Simulation summary

Q: What does r2SCAN give for Mg3Y3Au2Cu in P-62m (+2.4% biaxial strain in the (11-20) plane, other dimensions held) (remark: doubtful)?
A: The E(ε) − E(0) is 12.03 meV/atom.

Q: What does r2SCAN give for MgCu2SiSe4 in Pmn21, No. 31 (+4.5% biaxial strain in the (010) plane) (remark: doubtful)?
A: The E(ε) − E(0) is 29.64 meV/atom.

Task: estimate the MACE-MPA-0+D3(BJ) (machine-learned potential) result for YScN2 in C2 (+1% biaxial strain in the (010) plane).
Answer: E(ε) − E(0) 3.578 meV/atom and mean in-plane stress σ_∥ (positive = tensile) 4.343 GPa

Q: What does LDA give for B1 YN (-1.5% biaxial strain in the (111) plane)?
A: The E(ε) − E(0) is 7.917 meV/atom and the mean in-plane stress σ_∥ (positive = tensile) is -6.181 GPa.

Q: What does r2SCAN+rVV10 give for C5H13N3O3 in P-1, No. 2 (-2% biaxial strain in the (001) plane)?
A: The E(ε) − E(0) is 1.162 meV/atom and the mean in-plane stress σ_∥ (positive = tensile) is -1.053 GPa.

Q: What does PET-OMat-S (machine-learned potential) give for the niobium tin carbide Nb3SnC in Cmcm, No. 63 (+2% biaxial strain in the (100) plane)?
A: The E(ε) − E(0) is 9.441 meV/atom and the mean in-plane stress σ_∥ (positive = tensile) is 3.858 GPa.

Task: estimate the MACE-MPA-0 (machine-learned potential) result for BaSnZrTiO6 in P4mm, No. 99 (-0.75% biaxial strain in the (001) plane).
Answer: E(ε) − E(0) 0.787 meV/atom and mean in-plane stress σ_∥ (positive = tensile) -1.110 GPa

Task: estimate the PET-OMAD-S (machine-learned potential) result for Cd2SeTe in P3m1, No. 156 (+1% biaxial strain in the (11-20) plane).
Answer: E(ε) − E(0) 1.216 meV/atom and mean in-plane stress σ_∥ (positive = tensile) 0.639 GPa

Q: What does PET-OMAD-S+D3(BJ) (machine-learned potential) give for InAlPAs in P3m1, No. 156 (+3% uniaxial strain along [1-100])?
A: The E(ε) − E(0) is 5.382 meV/atom and the uniaxial stress σ (positive in tension) is 2.493 GPa.

Q: What does PET-OMat-S (machine-learned potential) give for HfSi5N8 in I-4 (+2% biaxial strain in the (001) plane)?
A: The E(ε) − E(0) is 7.509 meV/atom and the mean in-plane stress σ_∥ (positive = tensile) is 5.658 GPa.

Q: What does Stillinger-Weber (force field) give for Hg8SeTe7 in Pmm2, No. 25 (+2.4% biaxial strain in the (001) plane)?
A: The E(ε) − E(0) is 5.604 meV/atom and the mean in-plane stress σ_∥ (positive = tensile) is 1.118 GPa.

Task: estimate the PET-OMAD-S (machine-learned potential) result for MoOs3 in Pmmn (+1.5% biaxial strain in the (100) plane).
Answer: E(ε) − E(0) 13.75 meV/atom and mean in-plane stress σ_∥ (positive = tensile) 9.503 GPa